First-principles data

[PBEsol] B6TaW2 (R-3m, No. 166), -0.5% uniaxial strain along [11-20] (remark: without LO-TO splitting): highest Γ-point phonon frequency = 907 cm^-1
[SevenNet-0 (machine-learned potential)] GeO2 (Pnma, No. 62) (remark: without LO-TO splitting): highest Γ-point phonon frequency = 753 cm^-1; vs lab value: GeO2 (rutile, P42/mnm): highest zone-centre phonon 870 cm⁻¹ (single crystal, B2g, Raman)
[PBEsol] MoTa7 (Cmmm, No. 65), -1.6% biaxial strain in the (010) plane (remark: without LO-TO splitting): highest Γ-point phonon frequency = 208 cm^-1
[PBEsol] Mg2ScAg (P4mm) (remark: without LO-TO splitting): highest Γ-point phonon frequency = 245 cm^-1